We ran r²SCAN+U shifted to the HSE06 gap on K3Na3CoF8 in R-3m and found that its optical absorption edge at 1 μm⁻¹ (direct transitions only) is 7.28 eV, its theoretical excess of the optical onset over the energy gap is 2.26 eV, its optical absorption edge at 10 μm⁻¹ (direct transitions only) is 8.01 eV, its direct contribution to the absorption coefficient at 589 nm is 0.00 per μm and its ideal solar cell efficiency η (thickness L = 0.5 μm, direct absorption) is 0.0 %.
We ran r²SCAN shifted to the HSE06 gap + spin-orbit coupling on monoclinic YAtBr₂ in C2/m and found that its optical absorption edge at 1 μm⁻¹ (direct transitions only) is 3.46 eV, its theoretical excess of the optical onset over the energy gap is 0.32 eV, its optical absorption edge at 10 μm⁻¹ (direct transitions only) is 3.69 eV, its direct contribution to the absorption coefficient at 589 nm is 0.00 per μm and its ideal solar cell efficiency η (thickness L = 0.5 μm, direct absorption) is 1.2 %.
When rhombohedral Ca₂SI₂ in R3̄m is calculated with r²SCAN+rVV10 shifted to the HSE06 gap, the optical absorption edge at 1 μm⁻¹ (direct transitions only) is 4.37 eV, the theoretical excess of the optical onset over the energy gap is 0.67 eV, the optical absorption edge at 10 μm⁻¹ (direct transitions only) is 4.60 eV, the direct contribution to the absorption coefficient at 589 nm is 0.00 per μm and the ideal solar cell efficiency η (thickness L = 0.5 μm, direct absorption) is 0.0 %.
When orthorhombic C₂H₅O₅P in P2₁2₁2₁ is calculated with r²SCAN+rVV10 shifted to the HSE06 gap, the optical absorption edge at 1 μm⁻¹ (direct transitions only) is 7.29 eV, the theoretical excess of the optical onset over the energy gap is 0.04 eV, the optical absorption edge at 10 μm⁻¹ (direct transitions only) is 7.99 eV, the direct contribution to the absorption coefficient at 589 nm is 0.00 per μm and the ideal solar cell efficiency η (thickness L = 0.5 μm, direct absorption) is 0.0 %.
We ran r²SCAN shifted to the HSE06 gap on rhombohedral sodium lithium zinc fluoride (Na₃Li₃ZnF₈) in R3̄m and found that its optical absorption edge at 1 μm⁻¹ (direct transitions only) is 9.10 eV, its theoretical excess of the optical onset over the energy gap is 1.19 eV, its optical absorption edge at 10 μm⁻¹ (direct transitions only) is 9.42 eV, its direct contribution to the absorption coefficient at 589 nm is 0.00 per μm and its ideal solar cell efficiency η (thickness L = 0.5 μm, direct absorption) is 0.0 %.
When monoclinic copper magnesium oxide (Cu₂Mg₁₁O₁₃) in C2/m is calculated with r²SCAN shifted to the HSE06 gap, the optical absorption edge at 1 μm⁻¹ (direct transitions only) is 3.66 eV, the theoretical excess of the optical onset over the energy gap is 0.05 eV, the optical absorption edge at 10 μm⁻¹ (direct transitions only) is 3.68 eV, the direct contribution to the absorption coefficient at 589 nm is 0.00 per μm and the ideal solar cell efficiency η (thickness L = 0.5 μm, direct absorption) is 0.6 %.
When monoclinic potassium lithium gallium oxide (K₂Li₃GaO₄) in P2₁/c is calculated with r²SCAN shifted to the HSE06 gap, the optical absorption edge at 1 μm⁻¹ (direct transitions only) is 5.42 eV, the theoretical excess of the optical onset over the energy gap is 0.08 eV, the optical absorption edge at 10 μm⁻¹ (direct transitions only) is 6.02 eV, the direct contribution to the absorption coefficient at 589 nm is 0.00 per μm and the ideal solar cell efficiency η (thickness L = 0.5 μm, direct absorption) is 0.0 %.
When monoclinic C₁₅H₁₅IN₂O₄ in Cc is calculated with r²SCAN+rVV10 shifted to the HSE06 gap, the optical absorption edge at 1 μm⁻¹ (direct transitions only) is 3.35 eV, the theoretical excess of the optical onset over the energy gap is 0.03 eV, the optical absorption edge at 10 μm⁻¹ (direct transitions only) is 3.35 eV, the direct contribution to the absorption coefficient at 589 nm is 0.00 per μm and the ideal solar cell efficiency η (thickness L = 0.5 μm, direct absorption) is 2.0 %.
When monoclinic Mg₆SeS₅ in C2/m is calculated with r²SCAN shifted to the HSE06 gap, the optical absorption edge at 1 μm⁻¹ (direct transitions only) is 4.65 eV, the theoretical excess of the optical onset over the energy gap is 1.12 eV, the optical absorption edge at 10 μm⁻¹ (direct transitions only) is 5.36 eV, the direct contribution to the absorption coefficient at 589 nm is 0.00 per μm and the ideal solar cell efficiency η (thickness L = 0.5 μm, direct absorption) is 0.0 %.
We ran r²SCAN shifted to the HSE06 gap on monoclinic TlGaP₂S₇ in C2 and found that its optical absorption edge at 1 μm⁻¹ (direct transitions only) is 3.11 eV, its theoretical excess of the optical onset over the energy gap is 0.23 eV, its optical absorption edge at 10 μm⁻¹ (direct transitions only) is 3.40 eV, its direct contribution to the absorption coefficient at 589 nm is 0.00 per μm and its ideal solar cell efficiency η (thickness L = 0.5 μm, direct absorption) is 3.5 %.
We ran r²SCAN+rVV10 shifted to the HSE06 gap on C13H18O2 in P-1 and found that its optical absorption edge at 1 μm⁻¹ (direct transitions only) is 5.78 eV, its theoretical excess of the optical onset over the energy gap is 0.00 eV, its optical absorption edge at 10 μm⁻¹ (direct transitions only) is 5.82 eV, its direct contribution to the absorption coefficient at 589 nm is 0.00 per μm and its ideal solar cell efficiency η (thickness L = 0.5 μm, direct absorption) is 0.0 %.
When trigonal Rb₂Ge₄O₇ in P3̄m1 is calculated with r²SCAN shifted to the HSE06 gap, the optical absorption edge at 1 μm⁻¹ (direct transitions only) is 4.65 eV, the theoretical excess of the optical onset over the energy gap is 0.20 eV, the optical absorption edge at 10 μm⁻¹ (direct transitions only) is 4.76 eV, the direct contribution to the absorption coefficient at 589 nm is 0.00 per μm and the ideal solar cell efficiency η (thickness L = 0.5 μm, direct absorption) is 0.0 %.